## CdCN2 (space group R-3m), +1.2% shear strain between [11-20] and [1-100]
DFT (LDA) results
minimum optical phonon frequency ω_min at the Γ point (imaginary modes negative): 199.8 cm-1
mean clamped-ion dielectric constant: 4.709
static refractive index n(0) averaged over directions: 2.170

## MoZn2Al (space group P4/mmm), +4.5% shear strain between [100] and [001]
HISS results
theoretical band gap: 0.00 eV

## Ti2Co2Al (space group Immm)
vdW-DF3-opt1 results
V/N: 13.4 A^3/atom

## K2PBr5 (space group C2)
optB88-vdW results
remark: doubtful: it includes the strain energy of another functional's geometry
ΔHf: -1.25 eV atom⁻¹

## Zr2Si (space group I4/mcm), -0.8% biaxial strain in the (001) plane
DFT-PBEsol results
remark: without LO-TO splitting
highest-frequency Γ mode without LO–TO splitting: 348 cm-1

## Fr2NbOF5 (space group I4mm), -4.5% uniaxial strain along [100], other dimensions held
DFT-r2SCAN results
theoretical band gap: 4.97 eV

## K2NaInI4 (space group P2/m), -0.75% uniaxial strain along [010]
DFT-PBEsol results
energy relative to the unstrained structure: 0.083 meV atom⁻¹
σ_uniaxial (tensile > 0): -0.089 GPa

## Ti4AlAsN2 (space group P-6m2)
DFT-HSE06 results
V/N: 12.8 A^3/atom

## MgZn3STe3 (space group Pmm2)
PET-OMAD-S (machine-learned potential) results
ΔHf: -0.56 eV atom⁻¹

## NiCu3In2 (space group P-3m1)
BLYP results
V/N: 16.0 A^3/atom

## MgIn2SnAs4 (space group I-42m), at 1 GPa
PBE0+SOC results
V/N: 27.5 A^3/atom

## Rb2ThAu2Te4 (space group C2/m), on the lattice of K2ThAu2Te4
DFT-PBEsol results
remark: doubtful
total (electronic + ionic) dielectric constant: 12.9

## ThOsH6 (space group R-3m)
SCAN+rVV10 results
ΔHf: -0.48 eV atom⁻¹

## KB3S5 (space group P1), +1.2% uniaxial strain along [010]
DFT-HSE06 results
remark: without LO-TO splitting
highest-frequency Γ mode without LO–TO splitting: 986 cm-1

## Ru2Pt3Ag (space group P4/mmm), on the lattice of Ru2Ni3Ag
DFT-HSE06 results
DOS near EF (about ±0.2 eV): 0.713 states/eV per atom

## Ba2Au3Si (space group Pmm2)
BLYP results
DOS near EF (about ±0.2 eV): 0.569 states/eV per atom